Crystal	Space group	Functional	Result
triclinic CuIBr3	P-1, No. 2	r²SCAN+rVV10	shortest Cu–Br bond length 2.38 Å; shortest I–Br bond length 2.58 Å
PbAm2O2	I4/mmm	DFT-r2SCAN	shortest Am–O bond length 2.30 Å; shortest Pb–Am bond length 3.62 Å
tetragonal NaNiGaF6	P42nm, No. 102	r²SCAN+U	shortest Ga–F bond length 1.90 Å; shortest Ni–F bond length 2.02 Å; shortest Na–F bond length 2.16 Å
tetragonal MgRh2IrB	P4/mmm, No. 123	DFT-r2SCAN	shortest Ir–B bond length 2.04 Å; shortest Rh–B bond length 2.04 Å; shortest Mg–Ir bond length 2.88 Å
NaLiCuBr3	P21/m	DFT-r2SCAN	shortest Cu–Br bond length 2.48 Å; shortest Li–Br bond length 2.62 Å; shortest Na–Br bond length 2.90 Å
C12H10Br3N2Sb	P-1	r²SCAN+rVV10	shortest H–C bond length 1.08 Å; shortest N–C bond length 1.34 Å; first-neighbor distance r(C–C) 1.35 Å; shortest N–Sb bond length 2.40 Å; shortest Sb–Br bond length 2.60 Å; shortest H–Br bond length 2.72 Å
tetragonal Y2Ag2Au	I4/mmm, No. 139	DFT-r2SCAN	first-neighbor distance r(Ag–Ag) 2.91 Å; shortest Y–Ag bond length 3.08 Å; shortest Y–Au bond length 3.11 Å
tetragonal La2Pt4GaSb3	P-4m2, No. 115	DFT-r2SCAN	shortest Pt–Ga bond length 2.60 Å; shortest Pt–Sb bond length 2.60 Å; shortest La–Sb bond length 3.45 Å
monoclinic Pt2Sb	C2/m, No. 12	DFT-r2SCAN	shortest Pt–Sb bond length 2.64 Å
tetragonal La8Rh5Ir	I-4, No. 82	DFT-r2SCAN	shortest La–Ir bond length 2.84 Å; shortest La–Rh bond length 2.84 Å
orthorhombic Li2CuBr2Cl	Cmc21, No. 36	DFT-r2SCAN	shortest Cu–Cl bond length 2.31 Å; shortest Li–Cl bond length 2.37 Å; shortest Cu–Br bond length 2.46 Å
orthorhombic C13H8Br2O	Ccc2, No. 37	r²SCAN+rVV10	shortest C–H bond length 1.08 Å; shortest C–O bond length 1.23 Å; first-neighbor distance r(C–C) 1.39 Å; shortest C–Br bond length 1.89 Å
orthorhombic Ca2Pd3Ga4	Cmce, No. 64	DFT-r2SCAN	shortest Pd–Ga bond length 2.55 Å; shortest Ca–Pd bond length 3.05 Å
cubic CoNiZnGa	F-43m, No. 216	DFT-r2SCAN	shortest Co–Ga bond length 2.48 Å; shortest Co–Zn bond length 2.48 Å; shortest Ni–Zn bond length 2.48 Å
CaCuHg2F8	P-1	r²SCAN+U	shortest Cu–F bond length 1.89 Å; shortest Hg–F bond length 2.26 Å; shortest Ca–F bond length 2.27 Å
orthorhombic Ba5RhAu2	Pbam, No. 55	DFT-r2SCAN	shortest Ba–Rh bond length 3.01 Å; shortest Ba–Au bond length 3.36 Å
Na5MnS4	Pmmn	DFT-r2SCAN	shortest Mn–S bond length 2.32 Å; shortest Na–S bond length 2.74 Å
tetragonal SrAg4As2	P42/mnm, No. 136	DFT-r2SCAN	shortest Ag–As bond length 2.68 Å; shortest Sr–As bond length 3.27 Å
monoclinic AgZn3Ga12	C2/m, No. 12	DFT-r2SCAN	shortest Ag–Ga bond length 2.67 Å; first-neighbor distance r(Ga–Ga) 2.67 Å; shortest Zn–Ga bond length 2.67 Å
cubic Gd3Ni6Si2	Im-3m, No. 229	DFT-r2SCAN	shortest Ni–Si bond length 2.40 Å; shortest Gd–Ni bond length 2.82 Å
hexagonal TiMoAs	P-62m, No. 189	DFT-r2SCAN	shortest Mo–As bond length 2.47 Å; shortest Ti–As bond length 2.70 Å
triclinic C6H9BrN4O	P-1, No. 2	r²SCAN+rVV10	shortest H–O bond length 0.98 Å; shortest H–N bond length 1.03 Å; shortest C–H bond length 1.08 Å; shortest C–N bond length 1.33 Å; first-neighbor distance r(C–C) 1.39 Å; shortest H–Br bond length 2.28 Å
triclinic C8H21NO4S	P-1, No. 2	r²SCAN+rVV10	shortest H–O bond length 1.00 Å; shortest H–N bond length 1.03 Å; shortest C–H bond length 1.09 Å; shortest O–S bond length 1.45 Å
Sr7CaMn5Ti3O24	Cm	r²SCAN+U	shortest Mn–O bond length 1.87 Å; shortest Ti–O bond length 1.91 Å; shortest Ca–O bond length 2.51 Å; shortest Sr–O bond length 2.57 Å